First-principles data

Task: estimate the PET-OMat-S (machine-learned potential) result for GaAl₃Sr₂S₄Se₄ [#6].
Answer: aggregate shear-wave velocity VS 2.340 km/s and θD from the mean sound velocity 261.0 K

Q: What does DFT-PBEsol give for Zn₃SeTe₂ [#44]?
A: The aggregate shear-wave velocity VS is 2.124 km/s and the θD from the mean sound velocity is 238.5 K.

Task: estimate the DFT-PBEsol result for CSi₂Ge₃ [#44].
Answer: aggregate shear-wave velocity VS 3.942 km/s and θD from the mean sound velocity 497.5 K

Q: What does MACE-MPA-0 (machine-learned potential) give for SnAl₅Fe₄Mn₂ [#44]?
A: The aggregate shear-wave velocity VS is 3.144 km/s and the θD from the mean sound velocity is 417.1 K.

Task: estimate the DFT-PBEsol result for GaAl₃Co₄Ge₄ [#107].
Answer: aggregate shear-wave velocity VS 3.261 km/s and θD from the mean sound velocity 449.7 K

Q: What does DFT-PBEsol give for InGaB2N4 [I-42m]?
A: The aggregate shear-wave velocity VS is 4.837 km/s and the θD from the mean sound velocity is 765.7 K.

Q: What does DFT-PBEsol give for AgCu₅Pt₂ [#139]?
A: The aggregate shear-wave velocity VS is 2.131 km/s and the θD from the mean sound velocity is 303.8 K.

Q: What does DFT-PBEsol give for Li₂ThSr₂Se₅ [#12]?
A: The aggregate shear-wave velocity VS is 2.114 km/s and the θD from the mean sound velocity is 238.3 K.

Q: What does DFT-PBEsol give for Ba₂SeS₂ [#12]?
A: The aggregate shear-wave velocity VS is 1.978 km/s and the θD from the mean sound velocity is 212.4 K.

Q: What does MACE-MPA-0 (machine-learned potential) give for SnSc₆SiO₂ [#225]?
A: The aggregate shear-wave velocity VS is 3.356 km/s and the θD from the mean sound velocity is 430.0 K.

Q: What does DFT-PBEsol give for CsH₂P [#8]?
A: The aggregate shear-wave velocity VS is 1.660 km/s and the θD from the mean sound velocity is 199.0 K.

Q: What does BEEF-vdW give for MgZnZr6O2 [Fm-3m]?
A: The aggregate shear-wave velocity VS is 1.520 km/s and the θD from the mean sound velocity is 196.4 K.